Calculated properties

H$_2$* dissociation into 2 H* on the Si-terminated (112) surface of tetragonal MoSi$_2$; r2SCAN+rVV10//rev-vdW-DF2 (remark: the same calculation in rev-vdW-DF2 missed its lab check); forward activation barrier from the adsorbed reactant 0.66 eV; transition-state energy relative to the gas-phase reactant 0.61 eV
CH$_3$CO* → CH$_3$C* + O* on Rh(111) precovered with 6.0 × 10¹⁴ CH$_3$C cm⁻², 1.01 nm² cell; r2SCAN+rVV10//rev-vdW-DF2 (remark: the same calculation in rev-vdW-DF2 missed its lab check on clean surfaces' barriers; the slab's lower magnetic state isn't used); forward activation barrier from the adsorbed reactant 1.76 eV; E$_a$,rev (from separately adsorbed products) 1.79 eV; ΔE$_{TS}$ relative to the clean surface (gas-phase reference for both) 0.66 eV
free-standing (001) slab of nonpolar orthorhombic (Pbcn) HfO$_2$ with 5 cation layers, indexed on a 4.9 × 5.7 × 5.2 Å cell, bare; PBEsol on r2SCAN+rVV10 geometries (remark: not checked against measurements); surface energy γ (mean of both faces) 1.7 J m⁻²; energy with respect to the bulk monoclinic (P21/c) phase 718.5 meV per cation; energy of the parent bulk crystal relative to the bulk monoclinic (P21/c) phase 133.1 meV per cation; absolute electrostatic potential energy difference between the vacuum regions on either side of the slab 0.00 eV
Zr(NMe2)4 adsorbed on amorphous InGaZnO4 with 6.9 OH per nm², coverage 0.86 per nm², reacted: ZrC8H25N4 (with H from the surface, on Ga and O); HSE06-D3//r2SCAN+rVV10 (remark: not checked against measurements; one small patch, and a learned potential made the glass; the surface is metastable, as it has a lower form; other products may be lower); reactive adsorption energy relative to the gas-phase molecule (negative = exothermic) -3.63 eV
AlHI(ads) → AlI(ads) + H(ads) on NiAl(110) with mixed Al/Ni termination; rev-vdW-DF2; Al-H separation at the saddle point for the dissociating bond 2.42 Å; modulus of the imaginary harmonic frequency of the transition structure on a rigid slab 325 1/cm; net atomic Bader charges summed over the adsorbate in the transition state 0.36 e; ZPE difference between transition state and initial state -0.05 eV
reaction Co(tmeda)Cl2(g) + 16/3 SiH2I2(g) → CoSi2(s) + tmeda(g) + 8/3 SiI4(g) + 2/3 SiHCl3(g) + 5 H2(g), tmeda: tetramethylethylenediamine; optB88-vdW//rev-vdW-DF2 (remark: this method missed its lab check, putting depositions too far uphill); E$_{elec}$(products) − E$_{elec}$(reactants) -2.26 eV; reaction free energy ΔG(T = 200 °C, p$_i$ = 1 bar for each gas) -3.52 eV; reaction free energy ΔG(T = 300 °C, p$_i$ = 1 bar for each gas) -3.73 eV; reaction free energy ΔG(T = 400 °C, p$_i$ = 1 bar for each gas) -3.96 eV
SiBr$_4$/Ge(100) adsorption system, bare p(2×2) substrate with buckled dimers, coverage 0.78 per nm², reacted: split into SiBr3 (on Ge) and Br (on Ge), 1 Br-Si bond opened; rev-vdW-DF2//r2SCAN+rVV10 (remark: the same calculation in r2SCAN+rVV10 missed its lab check; other products may be lower); reactive adsorption energy relative to the gas-phase molecule (negative = exothermic) -1.89 eV
bare GaN(10-10), surface N atom (bonded to 3 Ga, and to Mo of the adsorbate; 0.1 Å above the adsorbate-free surface's top heavy atom; one of 2 alike) beside the adsorbed product of the step MoO2Cl2 → MoO2Cl* + Cl*, coverage 1.01 per nm²; PBEsol ΔSCF on r2SCAN+rVV10 geometries (remark: its lab check passed, but had no case like this; the product may have lower forms); BE(N 1s) relative to E$_{vac}$ of the surface prior to adsorption (single-line experimental calibration) 402.27 eV; N 1s binding energy shift relative to the substrate peak 0.19 eV
gaseous OsO2Cl⁻, singlet, anion of: chlorodioxoosmium; ωB97X-D3(BJ); ZPE correction 0.187 eV
gas-phase oxidative addition CoCp(CO) + SiH2Cl2 → Co(SiH2Cl)CpCl(CO); PW6B95-D3(BJ)//ωB97X-D3(BJ) (remark: the same calculation in ωB97M-V missed its lab check on transition metals' reaction enthalpies); enthalpy of reaction at 298 K -32.9 kJ/mol
AlMe2(OiPr) adsorbed on hydroxylated hexagonal La2O3(0001), with 10.0 OH per nm², coverage 0.83 per nm², intact; RPBE-D3//r2SCAN+rVV10 (remark: not checked against measurements; one of several forms of this termination; counts from the monomer, though the vapour can be largely dimers; the surface is metastable, as it has a lower form); binding energy to the surface (negative if bound) -2.59 eV
gas-phase electron-impact dissociative ionization e + CoF(OH) → Co(OH)⁺ + F + 2e; ωB97M-V//ωB97X-D3(BJ) (remark: not checked against measurements); minimum energy thermochemically required for the reaction at 0 K 13.36 eV
neutral Rh atom interacting with a neutral La atom in vacuum, lowest electronic state found, head-on collision, by centre-of-mass energy; scalar-relativistic PBE0 (remark: not checked against measurements); apsis of the collision at 1 eV 1.694 Å; apsis of the collision at 3 eV 1.654 Å; apsis of the collision at 10 eV 1.554 Å; apsis of the collision at 30 eV 1.401 Å; apsis of the collision at 100 eV 1.183 Å; apsis of the collision at 300 eV 0.966 Å
alpha-quartz SiO$_2$, pair made of an O self-interstitial and H at an interstitial site, charge 0, spin 1/2, about C1 symmetry; HSE06; net spin magnetization summed over all H sites 0.01 electrons; net spin magnetization summed over all O sites 1.00 electrons; net spin magnetization summed over all Si sites -0.01 electrons
Al$_3$Sc in Pm-3m, #221, Nb-for-Sc substitution; r2SCAN + defect scattering theory (remark: not checked against measurements); residual resistivity increase per at.% of defects, dilute limit 6.67 μΩ cm per at.%
V3B4 in Immm, (010) top surface, current along [100], single crystal with fully diffuse surfaces; r2SCAN + a Boltzmann size-effect model (remark: not checked against measurements; its bulk resistivity comes from a calculation that missed its lab check); film resistivity ρ at t = 5 nm, T = 295 K 17.5 micro-ohm cm; film resistivity ρ at t = 10 nm, T = 295 K 13.0 micro-ohm cm; film resistivity ρ at t = 20 nm, T = 295 K 10.6 micro-ohm cm
aqueous cleavage of the Ge-Ge bond of GeH2(GeH3)-GeH3 (a cluster model of germanium) by water (helped by F⁻), 3 further explicit waters, etchant at 1 mol/L, direct path with no adduct; PBE0-D3(BJ)/SMD//B3LYP-D4 (remark: this method missed its lab check); ΔG of the reactant complex vs. separated reactants (25 °C) 25.2 kJ/mol; intermediate free energy referenced to the free reactants (bond broken, entering group bonded to the centre, 25 °C) 141.7 kJ/mol; Gibbs free energy change from the isolated reactants to the second transition state (involving 2 H transfers) at 25 °C 149.2 kJ/mol; ΔG$_{PC}$ relative to isolated reactants (T = 25 °C) 59.7 kJ/mol
Si–Si bond rupture by H$_3$PO$_4$ in an aqueous medium for silicon modeled as SiH$_3$-SiH$_3$, 3 further explicit waters, etchant at 1 mol/L, direct path with no adduct; ωB97M-V/C-PCM//B3LYP-D4 (remark: this method missed its lab check; the change with temperature is unreliable); log10 of the pseudo-first-order Eyring rate constant per bond in s⁻¹ at 80 °C and 1 mol/L etchant -8.8; log10 of the pseudo-first-order Eyring rate constant per bond in s⁻¹ at 160 °C and 1 mol/L etchant -6.4
silicon dangling bond with two O back-bonds and one Si back-bond near the SiO$_2$/Si(001) interface (model no. 2), 0.9 Å into the amorphous SiO2 from interface 1, total charge 0, reaction: Si-H → bare Si + H on a nearby anion; HSE06 (remark: one path at one site in one model; this method missed its lab check); energy change of the reaction (products minus reactants) 2.53 eV
gaseous Ga(CH2Ph)Cl2, name: (benzyl)dichlorogallium; ωB97M-V//ωB97X-D3(BJ); vertical ionization energy 8.80 eV
the reaction RhH* + H* → Rh* + H2* on Si-terminated MnP-type RhSi(011) (axes b < a < c); RPBE//rev-vdW-DF2 (remark: the saddle is only one stage's, and another may be higher; DFT didn't follow the whole path); E$_a$ relative to separately adsorbed reactants 0.95 eV
wurtzite GaN with Sc on 16.7% of the cation sites, with the dopants filling adjacent basal planes in turn, stress-free, Ga40Sc8N48 cell; HSE06 (remark: not checked against measurements); clamped static relative permittivity perpendicular to the c axis 9.96; low-frequency dielectric constant for E ∥ c, clamped cell 10.86
cleavage of cyclo[CH(SiI$_3$)CHCHCHCH]* to give C5H5* and SiI$_3$* over Si-terminated IrSi(011) (unit cell with b < a < c); optB88-vdW//rev-vdW-DF2 (remark: not checked against measurements); ΔE$_{rxn}$ (species adsorbed separately) -0.96 eV
non-crystalline In-Ga oxide of metal composition In:Ga = 2:1, O atom (bonded to 3 In and 1 Ga; 2.47 Å from the defect) at an O vacancy holding one H (charge -1; as H on metal; the missing O was bonded to 2 In and 1 Ga; nearest metals In at 1.4 Å, In at 1.9 Å, Ga at 2.2 Å, In at 3.4 Å and In at 3.4 Å); LAK on r2SCAN geometries (remark: such values missed their lab check; a learned potential made the glass; metals trap two of the electrons, and in HSE06 such forms are almost never as stable as charge +1; the sign means little, as η is near 1); ¹⁷O quadrupolar coupling constant C_Q 1.49 MHz